Calculated properties

[r2SCAN+SOC] (010)-oriented monoclinic Sc₃Sb₂Te surface [C2/m], 12.3 Å slab: computed band gap = 0.0 eV